First-principles data

Compound, Symmetry, Case, Theory, Remark, Result
cubic BAs, F-43m, interstitial P, hybrid DFT (HSE06), a lower state may be missing; this method missed its lab check, highest stable charge state 1 e; lowest stable charge state q -1 e
antipolar orthorhombic (Pbca) ZrO2 with Ce on 25% of the cation sites, -, "stress-free, one quasi-random Zr24Ce8O64 cell", r2SCAN+rVV10, -, average Bader charge of Ce 2.41 e; average Bader charge of Zr 2.69 e; average Bader charge of O -1.31 e
O₂ adsorbed on the fluorinated m-ZrO₂(-111) surface with a surface F density of 18.0 nm⁻², -, "non-dissociative adsorption, θ = 0.75 nm⁻²", RPBE-D3//r2SCAN+rVV10, "not checked against measurements; the surface is metastable, as it has a lower form", Ead (negative values indicate attraction to the surface) -0.04 eV
free-standing (101) slab of polar orthorhombic (Pca21) HfO₂ with 4 cation layers, -, "c-axis polarization, 36 Å² cell, 3 H₂O added to each surface, 1 H⁺ relocated from the positively poled to the negatively poled surface", r2SCAN+rVV10, not checked against measurements, "surface energy (mean of both faces, relative to the crystal and free H2O at 0 K) -0.10 J/m2; E − E_ref (ref.: bulk monoclinic P21/c with isolated H₂O at 0 K) -11.9 meV per cation; energy of the parent bulk crystal relative to the bulk monoclinic (P21/c) phase 44.8 meV per cation; E_ads(H₂O) per cell vs. the bare slab (negative = favourable) -10.424 eV"